Compound; Space group; Theory; Mean bond length at the O site for 3-fold coordination [Å]
Ge₄O₂SeTe; Pm; rVV10; 2.081